DFT results

Q: What does HSE06 give for the (010) surface of Ta2WMo2 (space group Fmm2) (9.1 Å film)?
A: The vacuum work function is 4.80 eV.

Task: estimate the r2SCAN+D3(BJ)-ATM result for the (100) facet of Sc4AsS3 (space group I4/mmm) (7.8 Å thick).
Answer: vacuum work function 2.96 eV